In experiments on HfO4Si (hafnon (zircon structure), I41/amd), the formation enthalpy is -2050.6 kJ/mol (298 K, drop solution calorimetry). HfO$_{4}$Si (I4$_{1}$md, no. 109) was studied in revTPSS (remark: doubtful: it includes the strain energy of another functional's geometry), where its ΔE$_{f}$ equals -3.0 eV atom⁻¹.
Within PBE, CrCsI$_{3}$ (P6$_{3}$/mmc, no. 194) (remark: doubtful: it includes the strain energy of another functional's geometry) is found to have a ΔE$_{f}$ of -1.0 eV atom⁻¹.
Within PBEsol, AlLi$_{2}$Zn (Fm$\bar{3}$m, no. 225) is found to have a ΔE$_{f}$ of -0.1 eV atom⁻¹.
Within PET-OMAD-S+D3(BJ) (machine-learned potential), ordered Ga$_{0.5}$Al$_{0.5}$N (Cm, no. 8) (Cm configuration, 50% heteroatomic pairs) is found to have a ΔE$_{f}$ of -1.1 eV atom⁻¹.
ordered FeSe$_{0.25}$Te$_{0.75}$ (P4mm, no. 99) was studied in PBE+D3(BJ), where its ΔE$_{f}$ equals -0.1 eV atom⁻¹.
Within MACE-MPA-0 (machine-learned potential), La$_{2}$O$_{6}$PbTi (R$\bar{3}$, no. 148) is found to have a ΔE$_{f}$ of -3.0 eV atom⁻¹.
GePdPt$_{7}$Si$_{7}$ (Pm, no. 6) was studied in PET-MAD-S 1.6 (machine-learned potential), where its ΔE$_{f}$ equals -0.7 eV atom⁻¹.
ScAl3N4 (Cc) was studied in r2SCAN (remark: doubtful: it includes the strain energy of another functional's geometry), where its ΔE$_{f}$ equals -1.6 eV atom⁻¹.